| Crystal | Space group | Case | Theory | Remark | Result | observed |
|---|---|---|---|---|---|---|
| Ge6TeSe5 | Cm | neutral Se vacancy (site 3 of 3), 36-atom cell, from the pure elements | DFT-PBEsol | - | defect formation energy 2.36 eV | - |
| YInI6 (yttrium indium iodide) | C2 | atomically thin sheet, 3L | HSE06+D3 | - | theoretical smallest direct gap 2.712 eV | - |
| YTi6Sn4 | R-3m | - | PET-OMat-S (machine-learned potential) | - | elastic constant C44 38.27 GPa; Poisson's ratio (Hill average) 0.323; longitudinal speed of sound in a polycrystal 4.782 km/s; transverse speed of sound in a polycrystal 2.447 km/s; elastic Debye temperature 300.5 K | - |
| CaIrO3-type MgSiO3 | - | - | DD-r2SCANH | - | theoretical widest gap near the Fermi level 9.063 eV; theoretical gap between filled and empty levels 9.063 eV | MgSiO3 (enstatite, Pbca): band gap = 8.8 eV (300 K, normal-incidence specular reflectance) |
| scheelite-type VScO4(001) | I41/a | t_film = 13.2 Å | r2SCAN+D3(BJ) | - | ionization potential 8.11 eV | - |
| MgZnMo2N4 (magnesium zinc molybdenum nitride) | P-3m1 | P_N (next to 3 Mg and 3 Mo), 1 in every 16 substituted | RS-DDH | - | theoretical widest gap near the Fermi level 0.963 eV; theoretical gap between filled and empty levels 0.963 eV | - |
| Ta2O5 (tantalum oxide) | Cmmm | neutral P_i, pure-element reservoirs, 28-atom supercell | PET-OMAD-S (machine-learned potential) | - | defect formation energy 2.31 eV | - |
| Cs2SrCdCl6 (cesium strontium cadmium chloride) | Fm-3m | - | r2SCAN0 | - | theoretical widest gap near the Fermi level 6.828 eV; theoretical gap between filled and empty levels 6.828 eV | - |
| Ni2AgTe3 (nickel silver telluride) | P-3m1 | neutral Ag_Ni (next to 6 Te), pure-element reservoirs, 36-atom supercell | optB86b-vdW | doubtful: it includes the strain energy of another functional's geometry | defect formation energy 0.45 eV | - |
| In4Ga2P3Sb3 | P1 | neutral Ga vacancy (next to 3 P and 1 Sb), 36-atom cell, from the pure elements | DFT-r2SCAN | - | defect formation energy 2.15 eV | - |
| Cd2Zn3Se5 (cadmium zinc selenide) | R3m | - | r2SCAN+D3(BJ)-ATM | - | volume 24.8 Å³ per atom | - |
| intermetallic Zr3Ir | C2 | Co_Ir, 1 in every 8 substituted | DFT-r2SCAN | - | substitution energy 1.96 eV | - |
| MgSc2VO6 (magnesium scandium vanadium oxide) | P1 | neutral Ar_i, periodic cell with 30 atoms | DFT-HSE06 | - | largest shift of a host atom 1.163 Å | - |
| intermetallic Co3Cu(110) | P4/mmm | t_film = 3.5 Å | PBEsol+SOC | - | work function 4.81 eV | - |
| SnPSe3 | Pc | Si_P (site 1 of 2), 1 in every 8 substituted | DFT-PBEsol | - | lattice constant a 6.799 Å; lattice constant b 7.631 Å; lattice constant c 11.51 Å; mean distance from the doped site to its 4 nearest neighbours 2.256 Å; change in volume per atom -0.710 % | - |
| Nb2TiVO8 | Cmmm | (010) surface, 10.0 Å film | CHGNet 0.3.0 (machine-learned potential) | - | surface energy 0.35 J/m² | - |
| YRuRh2C | Cmmm | Co substituting for Rh, 1 in 12 | PET-OMat-S (machine-learned potential) | - | substitution energy 0.60 eV | - |
| Hf3Si2 | P4/mbm | Ir substituting for Si, 1 in 12 | r2SCAN+D3(BJ) | - | density of states within about 0.4 eV of the Fermi level 0.635 states/eV per atom | - |
| BaAu11Zn | C2/m | - | DFT-PBEsol | - | density of states within about 0.4 eV of the Fermi level 0.275 states/eV per atom; shear modulus (Hill average) 21.80 GPa; Young's modulus (Hill average) 61.82 GPa; Poisson's ratio (Hill average) 0.418 | - |
| intermetallic Sr3Pt4Zn4 | I-43m | Ba_Sr, with 16.7% barium | DFT-r2SCAN | - | density of states within about 0.4 eV of the Fermi level 0.346 states/eV per atom | - |
| intermetallic CoPd2(001) | C2/m | t_film = 17.8 Å | vdW-DF2 | - | theoretical band gap 0.00 eV | - |
| Ti8N3O2 | C2/m | - | MACE-MPA-0 (machine-learned potential) | without LO-TO splitting | top optical phonon 517 cm⁻¹ | - |
| Y5Sb3 (yttrium antimonide) | P63/mcm | In_Sb, 1 in every 12 substituted | PET-OMat-S (machine-learned potential) | - | substitution energy 1.17 eV | - |
| CoGeTe | Pbca | neutral Te-on-Co antisite, 24-atom cell, from the pure elements | DFT-r2SCAN | - | defect formation energy 3.25 eV | - |
| Ag2AlF5 (silver aluminum fluoride) | Immm | - | SOGGA | - | hole mass (harmonic mean over directions) 5.332 m_e | - |
| CsRbMn2Br6 | P-6m2 | - | rSCAN | not the ground state | net moment 1.00 μB per atom | - |
| Sc6IrO12 (scandium iridium oxide) | R-3 | - | DFT-HSE06 | - | lattice constant a 9.226 Å; lattice constant c 8.709 Å | - |
| intermetallic La2AgGa2 | C2/m | neutral V_La (11-fold site), pure-element reservoirs, 30-atom supercell | SevenNet-0 (machine-learned potential) | - | defect formation energy 2.21 eV | - |
| HgCd4Se2Te3 | Cm | Bi_Te (site 2 of 3), 1 in every 9 substituted | DFT-r2SCAN | - | lattice constant a 7.808 Å; lattice constant b 4.513 Å; lattice constant c 18.78 Å; mean distance from the doped site to its 4 nearest neighbours 2.820 Å; change in volume per atom 0.280 % | - |
| Ti5CrN6 (titanium chromium nitride) | C2/m | W_Ti (site 3 of 3), 1 in every 15 substituted | DFT-r2SCAN | not the ground state | density of states within about 0.4 eV of the Fermi level 0.387 states/eV per atom; spin polarisation near the Fermi level -3.08 %; net spin moment of the cell 7.154 μB; largest spin moment on one atom 2.460 μB | - |
| BaRhCu2 | R3m | neutral Ba vacancy, 32-atom cell | HSE12 | doubtful: the average over energy may be far from the value at the Fermi level itself, and can even change the other way | density of states within about 0.4 eV of the Fermi level 0.353 states/eV per atom | - |
| intermetallic MgNi4Zn | F-43m | In_Zn, 1 in every 4 substituted | HSE12s | - | density of states within about 0.4 eV of the Fermi level 0.580 states/eV per atom | - |